DFT results

Within PET-OMat-S (machine-learned potential), Au5Sn4 [I4/m, No. 87] is found to have a mean atomic volume of 25.0 Å3/atom.

Within DFT (LDA), Rh2CoSb (1 0 0) [I4/mmm, No. 139] (3.9 Å film) is found to have an electron work function of 4.66 eV.

CaMg2CdTe4 [I4/mmm] was studied in PET-MAD-S 1.6 (machine-learned potential), where its heat of formation equals -1.05 eV per atom.

Within hybrid DFT (HSE06), InSn [Pmmn, No. 59] (remark: doubtful: it includes the strain energy of another functional's geometry) is found to have a heat of formation of 0.09 eV per atom.

GaSI [Pmn21, No. 31] was studied in rev-vdW-DF2, where its calculated band gap equals 0.96 eV.

The (100) surface of SrCoSi [P4/nmm] (5.8 Å film) was studied in mBEEF (remark: doubtful: it includes the strain energy of another functional's geometry), where its surface energy γ equals 1.13 J/m^2.

Within DFT-PBEsol, the neutral carbon vacancy (next to 1 Hf and 5 Ta) in HfTa3C4 [Cmmm, No. 65] (32-atom cell, from the pure elements) is found to have an energy of formation of 0.61 eV.

Within rev-vdW-DF2, the (010) surface of Y2PtSi [Amm2] (4.0 Å film) is found to have an ionization energy of 2.46 eV.

Within DFT (r2SCAN), a substitutional silver impurity at the copper site in Na5CuO2S [P4/mmm, No. 123] (1 in 4) is found to have a calculated maximum gap around the Fermi energy of 2.021 eV and a calculated energy separation between the highest filled and lowest empty states of 2.021 eV.

Within DFT (r2SCAN), SrScCuSeTe2 [Cmcm] is found to have a hole eff. mass (directional harmonic avg.) of 0.341 m_e.

Within hybrid DFT (HSE06), Ba3SeTe2 [P-3m1, No. 164] is found to have a unit-cell parameter a of 4.878 Å, a lattice parameter c of 11.99 Å, a density ρ of 5.016 g/cm³, an avg. NN distance r_NN of 3.432 Å and an average distance d_avg from Ba to the 6 nearest atoms of 3.454 Å.

Within DFT-PBEsol, BeCd3S4 (1 0 0) [I-42m, No. 121] (14.0 Å film) is found to have a calculated band gap of 0.76 eV.

Sr2Ti2AsSbOF2 (1 0 0) [I4mm, No. 107] (4.0 Å film) was studied in DFT (r2SCAN), where its avg. NN distance r_NN equals 2.335 Å, its film thickness measured between the outermost atomic centers equals 5.208 Å and its minimum interatomic distance equals 2.063 Å.

full-Heusler TiMn2Ge was studied in vdW-DF-cx, where its calculated band gap equals 0.00 eV.

Within r2SCAN+D3(BJ)-ATM, the (100) surface of TiV2N [P4/nmm] (7.5 Å film) is found to have an electron work function of 3.51 eV.

Within MGGAC, PtPdTeSe3 (0 1 0) [Pc, No. 7] (18.0 Å film) is found to have an electron work function of 4.95 eV.

Within MS1, BaSrAl2 (1 1 0) [Cmcm, No. 63] (8.8 Å film) (remark: doubtful: it includes the strain energy of another functional's geometry) is found to have a surface energy γ of 0.64 J/m^2.

Ca2Ga2O5 [Ima2, No. 46] was studied in DFT-PBEsol, where its mean atomic volume equals 12.1 Å3/atom.

Sr8Ag (0 0 1) [I4/mmm, No. 139] (8.8 Å film) was studied in DFT-PBEsol (remark: doubtful), where its density of states N(E) averaged over approximately E_F ± 0.2 eV equals 1.139 states/eV per atom.

TiRuIrSn [Imm2, No. 44] was studied in MACE-MPA-0 (machine-learned potential), where its bulk modulus B_0 equals 231 GPa.

The neutral carbon vacancy in Ta5VCN5 [P3m1, No. 156] (48-atom cell, from the pure elements) was studied in DFT-PBEsol, where its energy of formation equals 2.04 eV.

TaWN2 (1 1 0) [Cmc21, No. 36] (12.2 Å film) was studied in r2SCAN+SOC, where its electron work function equals 3.89 eV.

Within DFT (r2SCAN), YMnPdSi2 [I-4m2] is found to have a mean atomic volume of 16.0 Å3/atom.

The (10-11) surface of Pd2Ni2Zn3 [R-3m] (10.5 Å film) was studied in TM (remark: doubtful: it includes the strain energy of another functional's geometry), where its surface energy γ equals 2.00 J/m^2.